First-principles data

LaSeF (lanthanum fluoride selenide) in P-6m2 by PBEsol -> formation enthalpy -3.02 eV atom⁻¹
Y2ScNa3O6 (yttrium scandium sodium oxide) in C2/m by WC (remark: doubtful: it includes the strain energy of another functional's geometry) -> formation enthalpy -2.88 eV atom⁻¹
intermetallic ZrCdCu in P-6m2 by HSE06 (remark: doubtful: it includes the strain energy of another functional's geometry) -> formation enthalpy -0.05 eV atom⁻¹
Y2CF2 in P-3m1 by RPA@r2SCAN -> formation enthalpy -2.66 eV atom⁻¹